1. FeCoNi2 (space group Pmm2): PET-OMat-S (machine-learned potential) softest optical mode frequency at q = 0 (negative if unstable) 114.2 cm^-1
2. NaIn5S8 (space group F-43m): DFT-PBE softest optical mode frequency at q = 0 (negative if unstable) 32.36 cm^-1
3. Zr4ZnAlC2 (space group P-6m2): PET-OMat-S (machine-learned potential) softest optical mode frequency at q = 0 (negative if unstable) 52.90 cm^-1
4. rhombohedral Sb (space group R-3m), at 4.5 GPa: PET-OMat-S (machine-learned potential) softest optical mode frequency at q = 0 (negative if unstable) 86.42 cm^-1
5. La2NiZnO6 (space group R-3), +3% uniaxial strain along [0001]: DFT-PBEsol softest optical mode frequency at q = 0 (negative if unstable) -65.55 cm^-1
6. BiSbS2 (space group P3m1): PET-OMat-S+D3(BJ) (machine-learned potential) softest optical mode frequency at q = 0 (negative if unstable) 18.02 cm^-1
7. MgSnN2 (space group I-42d): MACE-MPA-0 (machine-learned potential) softest optical mode frequency at q = 0 (negative if unstable) 143.8 cm^-1
8. ordered LiTa0.5Nb0.5O3 (space group Pmm2): SevenNet-l3i5 (machine-learned potential) softest optical mode frequency at q = 0 (negative if unstable) 78.37 cm^-1
9. CsBrF (space group I4/mmm): SevenNet-l3i5 (machine-learned potential) softest optical mode frequency at q = 0 (negative if unstable) 36.91 cm^-1
10. Ag5CdSn2 (space group Pmm2): DFT-PBEsol softest optical mode frequency at q = 0 (negative if unstable) 49.53 cm^-1
11. ordered AlP0.5As0.25Sb0.25 (space group P-42m): GFN1-xTB (tight binding) softest optical mode frequency at q = 0 (negative if unstable) 51.23 cm^-1
12. Ti3Si3N8 (space group P-6): PET-OMat-S+D3(BJ) (machine-learned potential) softest optical mode frequency at q = 0 (negative if unstable) 87.27 cm^-1